Simulation summary

Task: estimate the transition-state theory on r²SCAN+rVV10 (no better than guessing on published processes) result for the initial uptake of (1-ethyl-1,4-cyclohexadiene)(ethylbenzene)ruthenium after the inhibitor butanal (100 Pa; a layer with a one-molecule gap in each cell wherever it stays) on bare TiN(100) versus amorphous Si3N4 with 4.3 NH2 and 4.3 NH per nm² (precursor at 10 Pa) (remark: this method missed its lab check on sticking probabilities; first steps on ideal surfaces, not a film's selectivity; one patch of a glass that a learned potential made; the slab has a lower form; this approach missed its lab check on selectivity; uptake on Si3N4 is rough; uptake on TiN(100) is rough).
Answer: log₁₀ of the uptake-rate ratio of TiN(100) to Si3N4 at 250 °C -11.3 and log₁₀ of the uptake-rate ratio of TiN(100) to Si3N4 at 350 °C -10.0